| Compound | Space group | Functional | Remark | Energy relative to the composition-weighted average of BaB₂SnO₆ and BaAl₂SnO₆ in their R-3 forms [meV atom⁻¹] |
|---|---|---|---|---|
| BaAlBSnO₆ | R3 | vdW-DF2 | doubtful: the cell and its end members may not have kept one structure | 99.47 |